Computed values

- cubic Mg$_{2}$AlNbO$_{6}$ (Fm$\bar{3}$m): mBJ onset of strong absorption (10 per μm) 4.983 eV, reflectance at 589 nm 11.09 %, refractive index at 589 nm 1.998, extinction coefficient at 589 nm 0.000, refractive index at 193 nm 1.371, extinction coefficient at 193 nm 0.991
- triclinic Mo$_{2}$O$_{2}$I$_{7}$Br (P1): r2SCAN+rVV10 (remark: doubtful: this method may have relaxed the cell to another structure than the given one) density of states within about 0.4 eV of the Fermi level 0.452 states/eV per atom, shear modulus (Hill average) 7.90 GPa, Young's modulus (Hill average) 20.92 GPa
- rhombohedral ScGeSbTe$_{4}$ (R3m): DFT-LDA elastic constant C33 61.18 GPa, elastic constant C44 38.59 GPa, Poisson's ratio (Hill average) 0.237
- tetragonal POBr (P4/nmm): RPA@r2SCAN formation energy -0.43 eV per atom